Compound & Space group & System & Method & Result & experimental value \\
\hline
rhombohedral sodium calcium indium chloride (NaCa2InCl6) & R3 & - & HSE06+BSE & lowest direct exciton binding energy 0.765 eV; lowest dipole-allowed exciton energy 3.740 eV; n(589 nm) with excitonic effects 2.000 & - \\
rhombohedral RbBaSrO6Br & R3m & - & G0W0+BSE & lowest direct exciton binding energy 1.630 eV & - \\
monoclinic KNa2PO3S & Cm & -1% biaxial strain in the (001) plane & HSE06+BSE & lowest direct exciton binding energy 1.125 eV; lowest dipole-allowed exciton energy 4.696 eV; n(589 nm) with excitonic effects 1.810 & - \\
trigonal ordered Mg2Si0.5Ge0.5O4 & P3m1 & - & HSE06+BSE & lowest direct exciton binding energy 0.787 eV; n(589 nm) with excitonic effects 1.764 & - \\
orthorhombic AlB2N3 & Cmc21 & - & G0W0+BSE & lowest direct exciton binding energy 0.483 eV; n(589 nm) with excitonic effects 2.151 & - \\
monoclinic calcium peroxide & C2/c & -1.5% biaxial strain in the (001) plane & G0W0+BSE & lowest direct exciton binding energy 1.905 eV; n(589 nm) with excitonic effects 1.823 & unstrained CaO2 (tetragonal, I4/mmm): refractive index 1.895 (at 589 nm) \\
h-boron nitride & P63/mmc & +4.5% shear strain between [0001] and [1-100] & G0W0+BSE & lowest direct exciton binding energy 0.694 eV; lowest dipole-allowed exciton energy 6.094 eV; n(589 nm) with excitonic effects 2.060 & unstrained BN (3-coordinated, P63/mmc): refractive index 1.952 (at 589 nm, mean over crystal directions); unstrained BN (hBN, P63/mmc): exciton binding energy 149 meV, or 0.149 eV (single crystal, optical absorption and cathodoluminescence) \\
cubic TiGeO4 & F-43m & - & G0W0+BSE & lowest direct exciton binding energy 2.152 eV; lowest dipole-allowed exciton energy 5.261 eV; n(589 nm) with excitonic effects 1.646 & - \\